Within r2SCAN+rVV10, the reaction Zn-O + NH3 → Zn-NH2 + H-O of one molecule with one Zn-O bond in amorphous InGaZnO4 (at one 1.97 Å bond picked for a low transition state, with the attacked Zn bonded to 5 O, and the leaving O to 2 Zn, 1 Ga and 1 In at angles of 91°, 104° and 148° to the bond) (remark: a learned potential made the glass; other bonds change too; includes a lasting rearrangement of the glass) is found to have a zero-point energy correction to the pre-reaction complex energy (relative to the free gas and the empty glass) of 0.14 eV.
The reaction Ca-O + NH3 → Ca-NH2 + H-O of one molecule with one Ca-O bond in CaMgSi₂O₆ (amorphous) (at a representative 2.41 Å Ca–O bond, with the attacked Ca coordinated by 7 O, and the leaving O by 1 Si and 3 Ca at 98°, 101° and 161° to that bond) was studied in r2SCAN+rVV10 (remark: a learned potential made the glass; other bonds change too; includes a lasting rearrangement of the glass), where its zero-point energy correction to the pre-reaction complex energy (relative to the free gas and the empty glass) equals 0.14 eV.